Calculations on intermetallic SrPtAl [Pnma] with r²SCAN yield an ε1 at 633 nm of -3.1 and an imaginary dielectric function ε2(633 nm) of 12. Calculations on CaRhRuO₆ (calcium rhodium ruthenium oxide) [P-31c] with r²SCAN yield an electron effective mass m* of 2.20 m₀. With r²SCAN shifted to the HSE06 gap, we obtain for N-phase sodium niobium oxide a photon energy at which the direct absorption coefficient reaches 1 μm⁻¹ of 4.57 eV, a calculated offset of the absorption onset above the band gap of 0.27 eV, a photon energy at which the direct absorption coefficient reaches 10 μm⁻¹ of 5.06 eV, a direct absorption coefficient at 589 nm of 0.00 per μm and a theoretical maximum power conversion efficiency of a 0.5 μm thick solar cell from direct absorption of 0.0 %. Calculations on scandium vanadate (ScVO₄) [P2/c] with r²SCAN yield an avg. Bader vol. (Sc) of 8.3 Å³, an avg. Bader vol. (V) of 6.3 Å³ and an avg. Bader vol. (O) of 11.6 Å³.